Calculated properties

r²SCAN ΔSCF gives an O atom (neighbours Ga at 1.86 Å (which has 4 O), Zn at 2.11 Å (4 O), Zn at 2.13 Å (4 O), In at 2.19 Å (5 O); 2.4 Å from the defect) at an O vacancy holding one H (charge +1; as H on metal; the missing O was bonded to 2 In, 1 Ga and 1 Zn; nearest metals In at 2.1 Å, In at 2.3 Å, Ga at 2.3 Å, Zn at 3.0 Å and Zn at 3.4 Å) in amorphous InGaZnO_x (In/Ga/Zn molar ratio 2/1/3) (remark: not checked against measurements; a learned potential made the glass; without the cell's charged background, about 0.2 eV higher per unit of positive charge) a core-level O 1s binding-energy shift (relative to its element's mean in the defect-free film) of 0.46 eV.